Calculated properties

compound & symmetry & system & theory & remark & result \\
\hline
Ca3Ta2O8 & I41/a & - & Boltzmann equation in r2SCAN & - & relative coherence contribution to the lattice thermal conductivity at 300 K (BTE, r2SCAN) 35.66 %; mean relative phonon linewidth at 300 K (BTE, r2SCAN) 3.54 % \\
Ta2CuGa3 & P63/mmc & (10-10) surface & r2SCAN & - & work function 4.5 eV \\
MgMn3Cr8O16 & P-4m2 & - & r2SCAN+U & the magnetic order is undecided & net spin moment 0.1 μB/atom \\
Mn6Zn2CN & P4/mmm & - & r2SCAN & - & calculated band gap 0.0 eV \\